Computed values

According to DFT (r2SCAN), defect complex of C_O and H near the interface of amorphous Al2O3 on amorphous InGaZn4O7 (1.9 Å into the amorphous InGaZn4O7 from interface 1) (remark: one site in one model; shallow levels aren't counted; the passivant doesn't stay bonded at the defect; includes a wider rearrangement of the stack) has a q for E_VBM ≤ E_F ≤ E_CBM in a-InGaZn4O7 of 7 e.

At the TASK level, indium interstitial close to the amorphous HfO2/amorphous InGaZn4O7 interface (0.4 Å into the amorphous HfO2 from interface 1, bonded to 4 O at charge +3, bonded to 3 O at charge +1) (remark: one site in one model; shallow levels aren't counted; includes a wider rearrangement of the stack; its depth differs with its charge) shows a q for E_VBM ≤ E_F ≤ E_CBM in a-InGaZn4O7 of 3 e.